First-principles data

Compound, Symmetry, System, Method, Remark, Result
Ba4AsSe2F, P2/m, -, PET-MAD-S 1.6+D3(BJ) (machine-learned potential), -, E_form -2.33 eV/atom
NbO12Y6, R-3, -, MS-PBEl, -, mean atomic volume 13.8 Å3/atom
AlInZn3, P63mc, -, r²SCAN, -, volumetric mass density 6.523 g cm⁻³; nearest-neighbor distance averaged over all atoms 2.741 Å; lattice constant a 2.971 Å; mean distance between the indium site and the 12 closest atoms 3.001 Å
GeK2MgSe4, I-42m, -, DFT-LDA, -, effective mass of electrons 0.44 mₑ
Al2As4In3N, R3m, -, PET-OMAD-S (machine-learned potential), -, elastic constant C44 24.17 GPa; Hill-averaged Poisson ratio 0.312; estimated Vickers hardness (empirical correlation) 4.324 GPa; longitudinal sound velocity vl (polycrystalline) 4.532 km s⁻¹; vt (polycrystal) 2.371 km s⁻¹; ΘD (elastic) 276.8 K
Cu2P, Fm-3m, -, OFR2, -, calculated bandgap energy 0.00 eV
beta1-AlCu3, Fm-3m, +1% strain applied along the [001] axis, PET-OMAD-S (machine-learned potential), without LO-TO splitting, top zone-centre optical mode 290 1/cm
Ag2CuRh, P4mm, -, PET-OMat-S (machine-learned potential), -, elastic constant C44 57.50 GPa; Hill-averaged Poisson ratio 0.353; longitudinal sound velocity vl (polycrystalline) 4.175 km s⁻¹; vt (polycrystal) 1.989 km s⁻¹; ΘD (elastic) 268.1 K